Calculated properties

compound, symmetry, method, remark, ω_max(Γ) [cm⁻¹]
PtIrSi2, Pmc21, PET-OMAD-S (machine-learned potential), without LO-TO splitting, 438